Computed values

| Formula | Space group | System | Functional | Remark | Result |
|---|---|---|---|---|---|
| AuBe5-type Ni5Hf | - | - | DFT-HSE06 | - | net magnetic moment μ 0.34 μB/atom |
| trigonal LiCsGeF6 | P312 | biaxially strained by +1.5% in the (0001) plane | r2SCAN+rVV10 | - | theoretical energy band gap 7.07 eV |
| hexagonal Ni2ZrSb | P63/mmc | - | DFT-HSE06 | - | atomic volume 15.6 A^3/atom |
| rhombohedral Zn4PbSSe4 | R3m | with the lattice vectors of CdZn4SSe4 | DFT-HSE06 | - | theoretical minimum direct energy gap 1.933 eV |
| hexagonal CuLaTe | P-6m2 | with the lattice vectors of LaPdTe | HSE12 | without LO-TO splitting | ω_max(Γ) 164 cm-1 |
| hexagonal W3N | P6322 | with the lattice vectors of Ti3N | DFT-PBEsol | - | density of states within about 0.2 eV of the Fermi energy 0.533 states/eV per atom |
| trigonal Al3InSbAs3 | P3m1 | - | HLE17 | - | electron effective mass m* 0.09 m0 |
| tetragonal GaZn2La3 | P4/mmm | - | PET-OMat-S (machine-learned potential) | - | B0 46 GPa |